First-principles data

Task: estimate the PET-OMAD-S (machine-learned potential) result for VSi₃C₄ (P3m1, trigonal).
Answer: bulk modulus K 211 GPa